Cs2CdCrBr6 [I4/mmm] was studied in r²SCAN+U+rVV10, where its nearest neighbours (Cr–Br) equals 2.55 Å, its nearest neighbours (Cd–Br) equals 2.63 Å and its nearest neighbours (Cs–Br) equals 3.82 Å.

Within r2SCAN meta-GGA, Sr2Pd3InGa4 [P-4m2] is found to have a nearest neighbours (Pd–Ga) of 2.54 Å, a nearest neighbours (In–Ga) of 2.70 Å and a nearest neighbours (Sr–Ga) of 3.33 Å.

Sr7Au5 [C2/m] was studied in r2SCAN meta-GGA, where its nearest neighbours (Sr–Au) equals 3.11 Å.

elpasolite Cs2AgScBr6 was studied in r²SCAN+rVV10, where its nearest neighbours (Sc–Br) equals 2.64 Å, its nearest neighbours (Ag–Br) equals 2.81 Å and its nearest neighbours (Cs–Br) equals 3.86 Å.

Within r²SCAN+rVV10, TeF4 (tellurium tetrafluoride) [P212121] is found to have a nearest neighbours (Te–F) of 1.85 Å.

C2H8BrN [C2/c] was studied in r²SCAN+rVV10, where its nearest neighbours (H–N) equals 1.04 Å, its nearest neighbours (C–H) equals 1.09 Å and its nearest neighbours (H–Br) equals 2.22 Å.

Within r2SCAN meta-GGA, TaCoAu2 [P4mm] is found to have a nearest neighbours (Ta–Co) of 2.63 Å, a nearest neighbours (Co–Au) of 2.72 Å and a nearest neighbours (Ta–Au) of 2.81 Å.

Within r2SCAN meta-GGA, Fe4NiPt [Pmmm] is found to have a nearest neighbours (Fe–Ni) of 2.50 Å, a nearest neighbours (Fe–Fe) of 2.52 Å and a nearest neighbours (Fe–Pt) of 2.62 Å.

Within r2SCAN meta-GGA, MnRu3 [P63/mmc] is found to have a nearest neighbours (Mn–Ru) of 2.65 Å.

Cs2PtPo2 [Immm] was studied in r²SCAN+rVV10, where its nearest neighbours (Pt–Po) equals 2.75 Å and its nearest neighbours (Cs–Po) equals 3.82 Å.

RbAg2NbCl8 [P-1] was studied in r²SCAN+rVV10, where its nearest neighbours (Nb–Cl) equals 2.35 Å, its nearest neighbours (Ag–Cl) equals 2.50 Å and its nearest neighbours (Rb–Cl) equals 3.30 Å.

Ba3As2S8 [R-3m] was studied in r²SCAN+rVV10, where its nearest neighbours (As–S) equals 2.14 Å and its nearest neighbours (Ba–S) equals 3.04 Å.

Cu2InF8 [C2/m] was studied in r2SCAN meta-GGA, where its nearest neighbours (Cu–F) equals 1.86 Å and its nearest neighbours (In–F) equals 2.06 Å.

Sr2PtSi3 [P6/mmm] was studied in r2SCAN meta-GGA, where its nearest neighbours (Pt–Si) equals 2.38 Å and its nearest neighbours (Sr–Si) equals 3.33 Å.

Within r2SCAN meta-GGA, ScNiRhSi3 [I4/mmm] is found to have a nearest neighbours (Ni–Si) of 2.23 Å, a nearest neighbours (Rh–Si) of 2.36 Å and a nearest neighbours (Sc–Si) of 2.95 Å.

Mg4Au2Zn [R-3m] was studied in r2SCAN meta-GGA, where its nearest neighbours (Mg–Au) equals 2.74 Å and its nearest neighbours (Mg–Zn) equals 2.83 Å.

TiIrGe [P-62c] was studied in r2SCAN meta-GGA, where its nearest neighbours (Ir–Ge) equals 2.52 Å and its nearest neighbours (Ti–Ir) equals 2.68 Å.

Within r2SCAN meta-GGA, VFeRhIr [I-4m2] is found to have a nearest neighbours (Fe–Rh) of 2.63 Å, a nearest neighbours (V–Ir) of 2.63 Å and a nearest neighbours (V–Rh) of 2.63 Å.

Within r2SCAN meta-GGA, BaCuZn [P63/mmc] is found to have a nearest neighbours (Cu–Zn) of 2.58 Å and a nearest neighbours (Ba–Zn) of 3.45 Å.

LiCdInO3 [P21/m] was studied in r2SCAN meta-GGA, where its nearest neighbours (In–O) equals 2.11 Å, its nearest neighbours (Li–O) equals 2.11 Å and its nearest neighbours (Cd–O) equals 2.21 Å.

Within r2SCAN meta-GGA, Ba7Al4Sn9 [Fmm2] is found to have a nearest neighbours (Al–Sn) of 2.62 Å and a nearest neighbours (Ba–Sn) of 3.41 Å.

Within r2SCAN meta-GGA, TiVCo2 [P4/mmm] is found to have a nearest neighbours (V–Co) of 2.53 Å and a nearest neighbours (Ti–Co) of 2.56 Å.

CaAgCuF6 [P-31c] was studied in r2SCAN meta-GGA, where its nearest neighbours (Cu–F) equals 1.92 Å, its nearest neighbours (Ca–F) equals 2.27 Å and its nearest neighbours (Ag–F) equals 2.36 Å.

Ti2Nb2Mo3 [C2/m] was studied in r2SCAN meta-GGA, where its nearest neighbours (Nb–Mo) equals 2.69 Å and its nearest neighbours (Ti–Mo) equals 2.72 Å.